Simulation summary

F6LiSb (No. 225)
functional: r²SCAN+D3(BJ)-ATM
average electron effective mass: 0.99 m_0

Al4NP3 (No. 156)
functional: vdW-DF3-opt2
ΔE_f: -0.65 eV atom⁻¹

Cl4CuSc (No. 82)
functional: r²SCAN+D3(BJ)+SOC
remark: doubtful
reciprocal of the direction-averaged inverse hole effective mass: 5.717 m_0

BaBiCa2P (No. 99)
functional: WC
remark: doubtful: it includes the strain energy of another functional's geometry
ΔE_f: -1.00 eV atom⁻¹

HfNb2O4 (I41/amd), on the lattice of HfV2O4
functional: r²SCAN+D3(BJ)
computed VBM–CBM gap: 0.00 eV

HfTa2W3 (Amm2), on the lattice of TiTa2W3
functional: DFT-r2SCAN
ρ(300 K): 12.9 μΩ-cm

Ga2AlPAs2 (Cm)
functional: DFT-HSE06
computed direct gap E_g,dir: 2.237 eV

AgGa4LaMg (No. 123)
functional: DFT-PBEsol
density of electronic states g(E) within roughly 0.2 eV on either side of the Fermi level: 0.435 states/eV per atom
modulus of rigidity (Hill average): 38.03 GPa
isotropic Young's modulus in the Voigt–Reuss–Hill (VRH) scheme: 95.84 GPa
elastic modulus C11: 114.3 GPa
elastic modulus C12: 26.13 GPa
elastic modulus C13: 45.59 GPa

Si6TaVW (No. 42)
functional: DFT-PBEsol
Debye temperature derived from elastic moduli: 622.3 K

Al9Ti2W (No. 69)
functional: PET-OMat-S (machine-learned potential)
modulus of rigidity (Hill average): 90.05 GPa
isotropic Young's modulus in the Voigt–Reuss–Hill (VRH) scheme: 216.3 GPa
Hill-averaged Poisson ratio: 0.201
longitudinal wave speed c_L in a polycrystal: 7.184 km s⁻¹
S-wave velocity of the polycrystalline material: 4.394 km s⁻¹
Debye temperature derived from elastic moduli: 579.3 K

ordered MgAs0.5P3.5 (No. 1), -2% biaxial strain parallel to (001)
functional: DFT-PBEsol
E_strain: 5.530 meV per atom
half-trace of the in-plane stress tensor (compression negative): -2.294 GPa

C3Si2Zr (No. 44), uniaxial [010] strain of +3%, laterally clamped
functional: PET-OMAD-S (machine-learned potential)
E_strain: 10.91 meV per atom
stress along the uniaxial loading direction (positive for tension): 9.215 GPa